Calculated properties

ordered In₀.₅Ga₀.₂₅Al₀.₂₅N [P3m1, No. 156], +1% (112̄0) biaxial strain | DFT-PBE | hole mass (harmonic mean over directions) 0.209 m_e | energy relative to the unstrained cell 2.322 meV/atom | mean in-plane stress, positive in tension 2.846 GPa
Zr₃SiO₈ [Amm2, No. 38] | DFT-PBEsol (remark: doubtful) | hole mass (harmonic mean over directions) 2.442 m_e
ordered AlTe₀.₂₅Se₀.₅S₀.₂₅ [P3m1, No. 156] | PBE+D3(BJ) | hole mass (harmonic mean over directions) 0.312 m_e
HfSi₄C₅ [P3m1, No. 156] | DFT-PBEsol | hole mass (harmonic mean over directions) 0.709 m_e
B5As2Sb3 [R3m] | DFT-PBE | hole mass (harmonic mean over directions) 0.232 m_e
Sc₂ZnGeO₆ [P6̄m2, No. 187] | DFT-PBEsol | hole mass (harmonic mean over directions) 0.888 m_e
In2SiGeO7 [Cm], +1.6% uniaxial strain along [001], other dimensions held | DFT-PBEsol (remark: doubtful) | hole mass (harmonic mean over directions) 1.754 m_e
ordered MoSe₀.₅S₁.₅, freestanding sheet, uniaxially strained by +2.4% along a shortest lattice vector | DFT-PBEsol (remark: doubtful) | hole mass (harmonic mean over directions) 3.425 m_e
Cs3YBr6 [Fm-3m], at 3 GPa | DFT-PBEsol (remark: doubtful) | hole mass (harmonic mean over directions) 2.451 m_e
SiO₂ [I4/mmm, No. 139] | DFT-PBEsol (remark: doubtful) | hole mass (harmonic mean over directions) 1.715 m_e
cubic K₂TeBr₆ | DFT-PBE | hole mass (harmonic mean over directions) 1.733 m_e
SnPdCe [F4̄3m, No. 216] | DFT (r2SCAN) (remark: doubtful: the gap is so narrow that the bands may be inverted) | hole mass (harmonic mean over directions) 0.927 m_e